Compound; Case; Theory; Remark; Gibbs energy barrier at 25 °C (largest rise from the reactants or any minimum reached first) [kJ/mol]; Log10 of the Eyring rate per bond in s⁻¹ (25 °C, 1 mol/L of etchant)
the aqueous cleavage of the Si-C bond of Si(OSiH3)3-CH3 (a cluster model of a low-k organosilicate) by H3PO4; 3 further explicit waters, etchant at 1 mol/L, direct path with no adduct; LC-ωPBE-D3(BJ)/SMD//B3LYP-D4; this method missed its lab check; 189.5; -20.4
aqueous cleavage of the Sn-O bond of Sn(OH)3-OSn(OH)2CH3 (a cluster model of a tin-oxo resist) by OH⁻; 3 extra explicit H2O, [etchant] = 1 M, hydrolysis pathway; ωB97M-V/SMD//B3LYP-D4; "this method missed its lab check; the metal has fewer neighbors than in many solids, so may react far more easily than its film; the metal may hold too few waters; ωB97M-V's barriers on metals are below measured ones; forms with a further bridge, which can be much lower, were left out"; 27.4; 8.0
aqueous cleavage of the Si-O bond of Si(OPO(OH)2)(OSiH3)2-OSiH3 (a cluster model of SiO2) by water (helped by H3PO4); 3 added explicit waters, c(etchant) = 1 mol/L, along the associative path; ωB97M-V/C-PCM//B3LYP-D4; this method missed its lab check; 39.9; 5.8
aqueous cleavage of the Si-O bond of Si(OSi(OH)3)(OH)2-OSi(OH)3 (a cluster model of SiO2) by HF; 3 added explicit waters, c(etchant) = 1 mol/L, along the associative path; PBE0-D3(BJ)/SMD//B3LYP-D4; this method missed its lab check; 53.5; 3.4